Computed values

At the r²SCAN+rVV10 level, an Ag interstitial defect (Ag_i) in Cd2HgSe2S (Cmc21, No. 36) shows a volume that one added Ag atom takes up of 17.7 Å³ and a change of the cell's net moment with one Ag atom added of 0.00 μB.

At the r²SCAN+rVV10 level, an Ag interstitial defect (Ag_i) in magnesium tin telluride Mg22SnTe24 (P-42m, No. 111) shows a volume that one added Ag atom takes up of 13.0 Å³ and a change of the cell's net moment with one Ag atom added of 0.00 μB.